Simulation summary

We ran r²SCAN on triclinic Sr8Ca8Y7Ru8O45(BO3) (space group P1, no. 1) and found that its formation energy per atom is -2.7 eV/atom.

When cubic PtZn (space group F-43m, no. 216) is calculated with r²SCAN+rVV10, the formation energy per atom is 0.4 eV/atom.

We ran r²SCAN+rVV10 on hexagonal Rb2Na (space group P6_3/mmc, no. 194) and found that its formation energy per atom is 0.1 eV/atom.

When tetragonal Ba2NiScSbO3 (space group P4/nmm, no. 129) is calculated with r²SCAN+rVV10, the formation energy per atom is -2.5 eV/atom.

We ran r²SCAN on monoclinic Ca2HfTiO6 (space group P2_1/c, no. 14) and found that its formation energy per atom is -3.6 eV/atom.

When hexagonal InGa3SeS3 (space group P6_3/mmc, no. 194) is calculated with HSE06, the formation energy per atom is -0.7 eV/atom.

We ran r²SCAN+rVV10 on α-gallium germanium telluride and found that its formation energy per atom is -0.3 eV/atom.

We ran r²SCAN on orthorhombic Cu2Mg2(SO4)3 (space group Pbcn, no. 60) and found that its formation energy per atom is -1.7 eV/atom.

When Hg15Se2 (space group P-3m1) is calculated with r²SCAN+rVV10, the formation energy per atom is 0.0 eV/atom.

We ran r²SCAN on tetragonal tantalum (space group P4_2/mnm, no. 136) and found that its formation energy per atom is 0.0 eV/atom.

We ran r²SCAN on trigonal NaHf3Zr6Al6C12Bi2 (space group P-3m1, no. 164) and found that its formation energy per atom is -0.7 eV/atom.

When cubic Na3SbTe3 (space group P2_13, no. 198) is calculated with r²SCAN+rVV10, the formation energy per atom is -0.8 eV/atom.

We ran r²SCAN on LiMg3Mn3Ti7N14 (space group P1) and found that its formation energy per atom is -1.4 eV/atom.

We ran r²SCAN+U+rVV10 on rhombohedral Ag2CoO2 (space group R-3m, no. 166) and found that its formation energy per atom is -0.7 eV/atom.

We ran HSE06 on tetragonal CaCu2SiS4 (space group I-42m, no. 121) and found that its formation energy per atom is -1.0 eV/atom.

We ran r²SCAN on KAg3Mg4P4O16 (space group P63) and found that its formation energy per atom is -2.1 eV/atom.

We ran r²SCAN on tetragonal CsTh2Te3 (space group P4/mmm, no. 123) and found that its formation energy per atom is -1.3 eV/atom.

When tetragonal Ta8W11SnBi (space group P4mm, no. 99) is calculated with r²SCAN, the formation energy per atom is -0.1 eV/atom.

When tetragonal HgSiTe2 (space group I4/mcm, no. 140) is calculated with r²SCAN+rVV10, the formation energy per atom is 0.0 eV/atom.

When rhombohedral NiTh(BO3)2 (space group R-3, no. 148) is calculated with r²SCAN+U, the formation energy per atom is -2.8 eV/atom.

When trigonal CsCaSiTe3 (space group P-31m, no. 162) is calculated with r²SCAN+rVV10, the formation energy per atom is -1.1 eV/atom.

We ran r²SCAN on trigonal TaVHgC (space group P-3m1, no. 164) and found that its formation energy per atom is -0.4 eV/atom.

When trigonal silicon disulfide (space group P-31c, no. 163) is calculated with r²SCAN+D4, the formation energy per atom is -0.6 eV/atom. As measured, SiS2 (Ibam) has a formation enthalpy of -250.6 kJ/mol (298 K).

When orthorhombic GaAlO3 (space group Pna2_1, no. 33) is calculated with r²SCAN, the formation energy per atom is -2.7 eV/atom.